ωB97M-V/SMD//B3LYP-D4 with no outer waters gives the aqueous conversion of [CoCl2(OH)(H2O)2]⁻ (trigonal bipyramidal, quartet) to [CoCl2(OH)(H2O)]⁻ (tetrahedral, quartet) (balanced by liquid water) (remark: not checked against measurements) a ΔG° at 25 °C of -13.3 kJ/mol. LC-ωPBE-D3(BJ)/SMD//B3LYP-D4 with no outer waters predicts that the aqueous conversion of [MoO(OH)2(H2O)3]⁺ (distorted octahedral, doublet) to [MoO(OH)2(H2O)2]⁺ (square pyramidal, doublet) (water in the balanced reaction taken as liquid) (remark: not checked against measurements) has a ΔG° at 25 °C of 7.2 kJ/mol. ωB97M-V/SMD//B3LYP-D4 with 12 explicit outer waters and a learned potential's vibrations predicts that the aqueous conversion of [Ti(C2H3O2)(OH)3(H2O)] (octahedral, singlet, ligand bound by 2 carboxyl O) to [Ti(C2H3O2)(OH)3(H2O)2] (octahedral, singlet, ligand bound by 1 carboxyl O) (balanced by liquid water; ligand, in any protonation state: acetate) (remark: not checked against measurements; unsure by about 10 kJ/mol) has a ΔG° at 25 °C of 6.0 kJ/mol. ωB97M-V/SMD//B3LYP-D4 with no outer waters predicts that the aqueous conversion of [HfCl3(OH)(H2O)2] (octahedral, singlet) to [HfCl3(OH)(H2O)3] (pentagonal bipyramidal, singlet) (water in the balanced reaction taken as liquid) (remark: not checked against measurements) has a ΔG° at 25 °C of 12.9 kJ/mol. r2SCAN-D4/SMD//B3LYP-D4 with no outer waters predicts that the aqueous conversion of [Cd(NO3)2(H2O)4] (pentagonal bipyramidal, singlet, ligand bound by 3 O) to [Cd(NO3)2(H2O)3] (pentagonal bipyramidal, singlet, ligand bound by 4 O) (balanced by liquid water; ligand, in any protonation state: nitrate) (remark: not checked against measurements) has a ΔG° at 25 °C of -1.5 kJ/mol. ωB97M-V/SMD//B3LYP-D4 with no outer waters predicts that the aqueous conversion of [MoO(H2O)5]²⁺ (distorted octahedral, singlet) to [Mo(OH)2(H2O)4]²⁺ (octahedral, triplet) (water in the balanced reaction taken as liquid) (remark: not checked against measurements) has a ΔG° at 25 °C of 27.3 kJ/mol. PBE0-D3(BJ)/SMD//B3LYP-D4 with no outer waters predicts that the aqueous conversion of [Pb(C3H4N2)(OH)(H2O)2]⁺ (seesaw, singlet, ligand bound by 1 ring N, protonated at ring N) to [Pb(C3H4N2)(OH)]⁺ (bent, singlet, ligand bound by 1 ring N, protonated at ring N) (balanced by liquid water; ligand, in any protonation state: imidazole) (remark: not checked against measurements) has a ΔG° at 25 °C of 2.6 kJ/mol. r2SCAN-D4/SMD//B3LYP-D4 with no outer waters gives the aqueous conversion of [Co(C3H4N2)(OH)(H2O)4]⁺ (octahedral, quartet, ligand bound by 1 ring N, protonated at ring N) to [Co(C3H4N2)(OH)(H2O)2]⁺ (tetrahedral, quartet, ligand bound by 1 ring N, protonated at ring N) (balanced by liquid water; ligand, in any protonation state: imidazole) (remark: not checked against measurements) a ΔG° at 25 °C of 0.8 kJ/mol. r2SCAN-D4/SMD//B3LYP-D4 with no outer waters gives the aqueous conversion of [Sr(HPO4)(H2O)7] (square antiprismatic, singlet, ligand bound by 1 phosphoryl O, protonated at phosphoryl O) to [Sr(HPO4)(H2O)6] (pentagonal bipyramidal, singlet, ligand bound by 1 phosphoryl O, protonated at phosphoryl O) (balanced by liquid water; ligand, in any protonation state: phosphate) (remark: not checked against measurements) a ΔG° at 25 °C of 12.4 kJ/mol. PBE0-D3(BJ)/SMD//B3LYP-D4 with no outer waters gives the aqueous conversion of [Sr(NH2OH)(H2O)7]²⁺ (dodecahedral, singlet, ligand bound by 1 amine N, protonated at O on N) to [Sr(NH2OH)(H2O)7]²⁺ (dodecahedral, singlet, ligand bound by 1 O on NH, protonated at coordinated O on N) (ligand, in any protonation state: hydroxylamine) (remark: not checked against measurements) a ΔG° at 25 °C of 8.7 kJ/mol. r2SCAN-D4/SMD//B3LYP-D4 with no outer waters gives the aqueous conversion of [MoCl(OH)3(H2O)2] (distorted octahedral, triplet) to [MoOCl(OH)(H2O)3] (octahedral, singlet) (water in the balanced reaction taken as liquid) (remark: not checked against measurements) a ΔG° at 25 °C of 51.6 kJ/mol. ωB97M-V/SMD//B3LYP-D4 with no outer waters predicts that the aqueous conversion of [NbOF3(OH)(H2O)]⁻ (distorted octahedral, singlet) to [NbOF3(OH)]⁻ (square pyramidal, singlet) (water in the balanced reaction taken as liquid) (remark: not checked against measurements) has a ΔG° at 25 °C of 7.2 kJ/mol. ωB97M-V/SMD//B3LYP-D4 with no outer waters gives the aqueous conversion of [Cu(C3H3NS)(H2O)3]⁺ (distorted tetrahedral, singlet, ligand bound by 1 ring N) to [Cu(C3H3NS)(H2O)2]⁺ (T-shaped, singlet, ligand bound by 1 ring N) (balanced by liquid water; ligand, in any protonation state: thiazole) (remark: not checked against measurements) a ΔG° at 25 °C of -7.9 kJ/mol. r2SCAN-D4/SMD//B3LYP-D4 with no outer waters predicts that the aqueous conversion of [Sn(HO2)(OH)4(H2O)]⁻ (octahedral, singlet, ligand bound by 1 O, protonated at O) to [Sn(H2O2)(OH)5]⁻ (octahedral, singlet, ligand bound by 1 OH, protonated at O and coordinated O) (balanced by liquid water; ligand, in any protonation state: peroxide) (remark: not checked against measurements) has a ΔG° at 25 °C of 10.4 kJ/mol. ωB97M-V/SMD//B3LYP-D4 with no outer waters gives the aqueous conversion of [TiO(C4H2O4)(H2O)3] (distorted octahedral, singlet, ligand bound by 2 carboxyl O) to [TiO(C4H2O4)(H2O)2] (square pyramidal, singlet, ligand bound by 2 carboxyl O) (balanced by liquid water; ligand, in any protonation state: maleate) (remark: not checked against measurements) a ΔG° at 25 °C of 8.3 kJ/mol. ωB97M-V/SMD//B3LYP-D4 with 12 explicit outer waters and a learned potential's vibrations gives the aqueous conversion of [Fe(CH3N5)2(OH)2(H2O)2]⁺ (octahedral, sextet, ligand bound by 2 ring N, protonated at ring N ×2) to [Fe(CH2N5)(CH3N5)(OH)(H2O)3]⁺ (octahedral, sextet, ligand bound by 2 ring N, protonated at ring N) (balanced by liquid water; ligand, in any protonation state: 5-aminotetrazolate) (remark: not checked against measurements; unsure by about 10 kJ/mol) a ΔG° at 25 °C of 3.0 kJ/mol. LC-ωPBE-D3(BJ)/SMD//B3LYP-D4 with no outer waters gives the aqueous conversion of [La(NH3)(H2O)7]³⁺ (square antiprismatic, singlet) to [La(NH3)(H2O)8]³⁺ (tricapped trigonal prismatic, singlet) (water in the balanced reaction taken as liquid) (remark: not checked against measurements) a ΔG° at 25 °C of 9.1 kJ/mol. ωB97M-V/SMD//B3LYP-D4 with no outer waters predicts that the aqueous conversion of [Hf(HO2)(OH)(H2O)5]²⁺ (distorted dodecahedral, singlet, ligand bound by 1 O and 1 OH, protonated at coordinated O) to [Hf(O2)(H2O)5]²⁺ (pentagonal bipyramidal, singlet, ligand bound by 2 O) (balanced by liquid water; ligand, in any protonation state: peroxide) (remark: not checked against measurements) has a ΔG° at 25 °C of 7.3 kJ/mol. LC-ωPBE-D3(BJ)/SMD//B3LYP-D4 with no outer waters predicts that the aqueous conversion of [Co(CHN4)(H2O)5]⁺ (octahedral, quartet, ligand bound by 1 ring N) to [Co(CHN4)(H2O)4]⁺ (trigonal bipyramidal, quartet, ligand bound by 1 ring N) (balanced by liquid water; ligand, in any protonation state: tetrazolate) (remark: not checked against measurements) has a ΔG° at 25 °C of 13.4 kJ/mol. r2SCAN-D4/SMD//B3LYP-D4 with no outer waters gives the aqueous conversion of [TiCl(OH)4]⁻ (trigonal bipyramidal, singlet) to [TiOCl(OH)2(H2O)2]⁻ (octahedral, singlet) (water in the balanced reaction taken as liquid) (remark: not checked against measurements) a ΔG° at 25 °C of 22.6 kJ/mol. PBE0-D3(BJ)/SMD//B3LYP-D4 with no outer waters predicts that the aqueous conversion of [NbO(H2PO4)(OH)2(H2O)2] (distorted octahedral, singlet, ligand bound by 1 phosphoryl O, protonated at phosphoryl O ×2) to [NbO(H2PO4)(OH)2(H2O)] (octahedral, singlet, ligand bound by 2 phosphoryl O, protonated at phosphoryl O ×2) (balanced by liquid water; ligand, in any protonation state: phosphate) (remark: not checked against measurements) has a ΔG° at 25 °C of 13.4 kJ/mol. ωB97M-V/SMD//B3LYP-D4 with 12 explicit outer waters and a learned potential's vibrations predicts that the aqueous conversion of [Ge(C2H4NO2)(OH)3(H2O)] (octahedral, singlet, ligand bound by 1 amine N and 1 carboxyl O) to [Ge(C2H4NO2)(OH)3] (trigonal bipyramidal, singlet, ligand bound by 1 amine N and 1 carboxyl O) (balanced by liquid water; ligand, in any protonation state: glycinate) (remark: not checked against measurements; unsure by about 10 kJ/mol) has a ΔG° at 25 °C of 13.0 kJ/mol. PBE0-D3(BJ)/SMD//B3LYP-D4 with no outer waters predicts that the aqueous conversion of [Hf(NH2O)(OH)(H2O)5]²⁺ (distorted dodecahedral, singlet, ligand bound by 1 O on N and 1 amine N) to [Hf(NH2OH)(OH)2(H2O)4]²⁺ (pentagonal bipyramidal, singlet, ligand bound by 1 O on N, protonated at amine N) (balanced by liquid water; ligand, in any protonation state: hydroxylamine) (remark: not checked against measurements) has a ΔG° at 25 °C of -11.5 kJ/mol. PBE0-D3(BJ)/SMD//B3LYP-D4 with no outer waters predicts that the aqueous conversion of [Al(C2H5O7P2)(OH)(H2O)3]⁻ (octahedral, singlet, ligand bound by 2 phosphoryl O, protonated at alcohol O and phosphoryl O) to [Al(C2H6O7P2)(OH)2(H2O)2]⁻ (octahedral, singlet, ligand bound by 2 phosphoryl O, protonated at alcohol O and phosphoryl O ×2) (balanced by liquid water; ligand, in any protonation state: 1-hydroxyethane-1,1-diphosphonate) (remark: not checked against measurements) has a ΔG° at 25 °C of 1.7 kJ/mol. PBE0-D3(BJ)/SMD//B3LYP-D4 with no outer waters predicts that the aqueous conversion of [Mg(C2H4NO2)(H2O)4]⁺ (octahedral, singlet, ligand bound by 1 amine N and 1 carboxyl O) to [Mg(C2H4NO2)(H2O)5]⁺ (octahedral, singlet, ligand bound by 1 carboxyl O) (balanced by liquid water; ligand, in any protonation state: glycinate) (remark: not checked against measurements) has a ΔG° at 25 °C of 19.4 kJ/mol. r2SCAN-D4/SMD//B3LYP-D4 with no outer waters predicts that the aqueous conversion of [Sb(C6H6O7)(OH)] (distorted seesaw, singlet, ligand bound by 1 alcohol O and 2 carboxyl O, protonated at carboxyl O ×2) to [Sb(C6H6O7)(OH)(H2O)] (seesaw, singlet, ligand bound by 1 alcohol O and 1 carboxyl O, protonated at carboxyl O ×2) (balanced by liquid water; ligand, in any protonation state: citrate) (remark: not checked against measurements) has a ΔG° at 25 °C of 8.3 kJ/mol. r2SCAN-D4/SMD//B3LYP-D4 with no outer waters gives the aqueous conversion of [Hf(C6H5O7)(OH)3]²⁻ (distorted octahedral, singlet, ligand bound by 1 alcohol OH and 2 carboxyl O, protonated at coordinated alcohol O) to [Hf(C6H5O7)(OH)3(H2O)]²⁻ (octahedral, singlet, ligand bound by 1 alcohol O and 1 carboxyl O, protonated at carboxyl O) (balanced by liquid water; ligand, in any protonation state: citrate) (remark: not checked against measurements) a ΔG° at 25 °C of 25.3 kJ/mol. r2SCAN-D4/SMD//B3LYP-D4 with no outer waters gives the aqueous conversion of [Ni(C2H7O7P2)(H2O)5]⁺ (octahedral, triplet, ligand bound by 1 phosphoryl O, protonated at alcohol O and phosphoryl O ×3) to [Ni(C2H7O7P2)(H2O)4]⁺ (octahedral, triplet, ligand bound by 2 phosphoryl O, protonated at alcohol O and phosphoryl O ×3) (balanced by liquid water; ligand, in any protonation state: 1-hydroxyethane-1,1-diphosphonate) (remark: not checked against measurements) a ΔG° at 25 °C of -4.9 kJ/mol. r2SCAN-D4/SMD//B3LYP-D4 with no outer waters gives the aqueous conversion of [SiO2F2]²⁻ (tetrahedral, singlet) to [SiF2(OH)4]²⁻ (octahedral, singlet) (balanced by liquid water) (remark: not checked against measurements) a ΔG° at 25 °C of 4.1 kJ/mol. PBE0-D3(BJ)/SMD//B3LYP-D4 with no outer waters predicts that the aqueous conversion of [Mn(C2H2N3)(H2O)5]⁺ (octahedral, sextet, ligand bound by 1 ring N) to [Mn(C2H3N3)(OH)(H2O)3]⁺ (trigonal bipyramidal, sextet, ligand bound by 1 ring N, protonated at ring N) (balanced by liquid water; ligand, in any protonation state: 1,2,4-triazole) (remark: not checked against measurements) has a ΔG° at 25 °C of 25.5 kJ/mol. ωB97M-V/SMD//B3LYP-D4 with no outer waters predicts that the aqueous conversion of [TeCl(OH)3(H2O)2] (distorted octahedral, singlet) to [TeCl(OH)3] (seesaw, singlet) (water in the balanced reaction taken as liquid) (remark: not checked against measurements) has a ΔG° at 25 °C of -17.4 kJ/mol. ωB97M-V/SMD//B3LYP-D4 with no outer waters gives the aqueous conversion of [Ru(C7H3NO4)(H2O)3]⁺ (distorted octahedral, doublet, ligand bound by 2 carboxyl O and 1 ring N) to [Ru(C7H4NO4)(OH)(H2O)3]⁺ (octahedral, doublet, ligand bound by 1 carboxyl O and 1 ring N, protonated at carboxyl O) (balanced by liquid water; ligand, in any protonation state: dipicolinate) (remark: not checked against measurements) a ΔG° at 25 °C of 29.2 kJ/mol.